| Compound | Case | Functional | Remark | Result |
|---|---|---|---|---|
| gas-phase dissociation YH(OiPr)2 → YH(OiPr) + OiPr | - | r2SCAN-D4//ωB97X-D3(BJ) | not checked against measurements | bond dissociation energy D_0 4.76 eV |
| CuAu-type In₀.₅Ga₀.₅As | substitutional iridium on the gallium site, In and Ga in alternate (001) planes (the real alloy is mostly random), charge +2, atom: As with 1 Ir at 2.37 Å, 1 Ga at 2.56 Å and 2 In at 2.70 Å, 2.4 Å from the defect | PBEsol ΔSCF on r2SCAN geometries | such values missed their lab check; one k-point can split like atoms by about 0.3 eV; less sure, as charge may have moved towards the hole | ΔEB(As 3d) relative to the perfect crystal 0.56 eV |
| a-In–Ga–Zn–O with cation ratio In:Ga:Zn = 5:1:3 | O atom (neighbours In at 2.08 Å (which has 4 O), In at 2.09 Å (5 O), In at 2.10 Å (6 O); 3.45 Å from the defect) at an O vacancy holding one H (charge 0; as H on metal; the missing O was bonded to 2 In and 2 Zn; nearest metals Zn at 2.0 Å, In at 2.1 Å, In at 2.1 Å, Zn at 3.2 Å and Zn at 3.5 Å) | r2SCAN | not checked against measurements; a learned potential made the glass; it may ionize in a larger cell; this form is never the stable one in HSE06 | ¹⁷O isotropic hyperfine coupling constant -48.1 MHz; smallest-magnitude principal value of the ¹⁷O hyperfine tensor -39.4 MHz; oxygen-17 principal hyperfine parameter A of intermediate magnitude -39.5 MHz; largest-magnitude principal component of the oxygen-17 hyperfine interaction -65.3 MHz |
| metal-insulator-metal stack of monoclinic (010) ZrO₂ with (001) TiN electrodes and an additional oxygen dose of 5.5 × 10¹⁴ atoms/cm² | N atom (bonded to 5 Ti at 2.05 to 2.12 Å; 2.2 Å from the defect's centre; 4.3 Å into the electrode from the electrode's other outer plane) at a Ti vacancy (4.3 Å into the electrode from the electrode's outer plane) in a stack | r2SCAN ΔSCF | atoms' shifts narrowly missed their lab check; one small model of the interface | ΔBE (N 1s, same atom, with defect minus without) -0.62 eV |